{"compound": "baddeleyite-type hafnia", "system": "nearest-neighbor F_i–H_i pair, charge -1, spin 1/2, about C1 symmetry, nucleus: F with 3 Hf at 2.10 to 2.49 Å and 2 O at 2.25 Å, part of the defect, 3.45 Å from the atom with the most spin", "method": "HSE", "remark": "this charge is never the stable one", "atomic spin population (Voronoi partitioning) [electrons]": 0.003, "spin-up minus spin-down p occupation in the atom's PAW sphere [electrons]": 0.001}
{"compound": "Mg,O-codoped wurtzite Al0.75Sc0.25N with 2.08% of the cation sites occupied by Mg and 2.08% of the anion sites by O", "system": "stress-free, one quasi-random Al35Sc12MgN47O cell, uniform polarization reversal through the layered hexagonal structure", "method": "GGA-PBEsol", "spontaneous polarization Ps (half the switched charge along c) [μC cm⁻²]": 114.9}
{"compound": "excess nitrogen atom in a-Ta36Si14N50", "system": "in one cell, at the highest saddle of the easiest endless path, with nearby atoms Si 2.03, Ta 2.09, Ta 2.09, Si 2.19, Si 2.20, Ta 2.51 Å away", "method": "r²SCAN", "remark": "a learned potential made the glass", "imaginary vibrational frequency of N in the fixed host (lowest of three modes) [cm⁻¹]": 227, "N vibrational frequency (host atoms fixed, middle of three modes) [cm⁻¹]": 520, "highest of the three N vibrational frequencies with host atoms fixed [cm⁻¹]": 602}
{"compound": "gas-phase PF3⁺ formation via e⁻ + Ru(CO)4(PF3) → Ru(CO)4 + PF3⁺ + 2e⁻", "method": "ωB97M-V//ωB97X-D3(BJ)", "remark": "not checked against measurements", "thermodynamic threshold (T = 0 K) [eV]": 12.87}
{"compound": "the gas-phase dissociative ionization e⁻ + MoF5(SMe) → MoF5 + SMe⁺ + 2 e⁻", "method": "PBE0-D3(BJ)//ωB97X-D3(BJ)", "remark": "not checked against measurements", "thermodynamic threshold (T = 0 K) [eV]": 10.44}
{"compound": "gaseous Mo(CO)3(PH3)", "system": "name: tricarbonyl(phosphine)molybdenum", "method": "binary-encounter-Bethe (BEB) theory on Hartree-Fock orbitals with an ωB97M-V threshold", "remark": "not checked against measurements; Hartree-Fock's electronic state may differ from DFT's", "total electron-impact ionization cross section at 50 eV [Å²]": 17.0, "total electron-impact ionization cross section at 70 eV [Å²]": 18.2, "total electron-impact ionization cross section at 100 eV [Å²]": 18.0, "total electron-impact ionization cross section at 200 eV [Å²]": 14.6, "total electron-impact ionization cross section at 500 eV [Å²]": 8.79, "total electron-impact ionization cross section at 1000 eV [Å²]": 5.39}
{"compound": "Si_ad on the (111) face of Rh", "system": "1.8 Si atoms/nm², most stable site", "method": "rev-vdW-DF2", "greatest distance moved by a host atom [angstrom]": 0.11, "host-lattice distortion energy E_dist [eV]": 0.13}
{"compound": "gas-phase reaction Ir(iPr-amd)(C2H4)2 + NH3 → Ir(NH2)(C2H4)2 + HiPr-amd", "system": "iPr-amd: N,N'-diisopropylacetamidinato", "method": "ωB97M(2)//PBE0-D3(BJ)", "remark": "not checked against measurements", "enthalpy change of the reaction at 298 K [kJ mol⁻¹]": 155.4}
{"compound": "tantalum phosphide (TaP)", "space_group": "I41md", "system": "free-standing [100] nanowire (d = 0.6 nm), 6 atoms per repeat, as Ta3P3, 300 K, current along the wire", "method": "PBEsol on rescaled r²SCAN geometries", "remark": "not checked against measurements", "Sharvin conductance [G₀]": 5.00, "specific ballistic conductance Gb/A [×10¹⁵ S/m²]": 1.38, "ballistic G/A as a fraction of the bulk value": 27.1, "conductivity relative to bulk at the same constant relaxation time": 28.8}
{"compound": "gas-phase ligand exchange Pt(acac)2 + Si2H6 → PtH(acac) + CH3C(O)CHC(CH3)OSiH2SiH3", "system": "acac: acetylacetonate", "method": "r²SCAN-D4//ωB97X-D3(BJ)", "remark": "not checked against measurements", "relative enthalpy ΔH of the singlet TS in step 1 of 2 at 298 K (separated reactants as zero) [kJ mol⁻¹]": 87.1}
{"compound": "Ir(111) with Au in a quarter of its top layer", "method": "RPBE", "remark": "the added element's arrangement is assumed", "electron work function [eV]": 5.28}
{"compound": "the gas-phase dissociative electron attachment e⁻ + CHCl → CCl⁻ + H", "method": "r²SCAN-D4//ωB97X-D3(BJ)", "remark": "not checked against measurements; a ground state's spin is unsure", "thermodynamic threshold (T = 0 K) [eV]": 1.99}